[DFT-r2SCAN] amorphous Si0.63Al0.37O0.815N0.667 (remark: a learned potential made the glass): DC dielectric constant = 7.30
[r2SCAN with HSE06's shift] amorphous 75.8HfO2-24.2Ta2O5 (mol%) (remark: a learned potential made the glass): theoretical Tauc-plot optical bandgap = 4.93 eV, index of refraction at 633 nm = 2.122
[DFT-r2SCAN] amorphous 75ZrO2-25La2O3 (mol%) (remark: a learned potential made the glass): DC dielectric constant = 24.8
[r2SCAN+rVV10] amorphous Al0.57Zr0.22Hf0.21O0.686N0.686 (remark: a learned potential made the glass): ρ = 5.548 g cm⁻³, Young's modulus E = 177 GPa, mean cationic coordination number ⟨CN⟩ = 5.01, avg. bond length = 2.008 angstrom, E_form = -2.40 eV/atom
[r2SCAN with HSE06's shift] amorphous 35.2Ga2O3-21.1Al2O3-28.1ZnO-15.6SiO2 (mol%) (remark: a learned potential made the glass): index of refraction at 633 nm = 1.785
[DFT-r2SCAN] amorphous 50HfO2-12.5Al2O3-12.5La2O3-25ZrO2 (mol%) (remark: a learned potential made the glass): DC dielectric constant = 19.6
[r2SCAN+rVV10] amorphous 61Al2O3-39Sc2O3 (mol%) (remark: a learned potential made the glass): ρ = 3.438 g cm⁻³, Young's modulus E = 142 GPa, mean cationic coordination number ⟨CN⟩ = 5.10, avg. bond length = 1.946 angstrom, E_form = -3.45 eV/atom
[r2SCAN with HSE06's shift] amorphous Ge31Sb13Se39Te17 (remark: a learned potential made the glass; this method failed a lab check: Tauc gap, between like materials): theoretical Tauc-plot optical bandgap = 0.885 eV
[r2SCAN with HSE06's shift] amorphous Si0.92Ca0.08O0.349N1.047 (remark: a learned potential made the glass): theoretical Tauc-plot optical bandgap = 4.80 eV, index of refraction at 633 nm = 1.922
[DFT-r2SCAN] amorphous 72.7SnO2-20.3GeO2-7In2O3 (mol%) (remark: a learned potential made the glass): DC dielectric constant = 13.4
[DFT-r2SCAN] amorphous B64Si31Al5 oxide (remark: a learned potential made the glass): DC dielectric constant = 3.69
[r2SCAN with HSE06's shift] amorphous 22.7Lu2O3-41.7HfO2-35.6TiO2 (mol%) (remark: a learned potential made the glass): theoretical Tauc-plot optical bandgap = 4.59 eV, index of refraction at 633 nm = 2.097